[r2SCAN+rVV10] Na3Tl2Bi3 (#63): computed band gap = 0.00 eV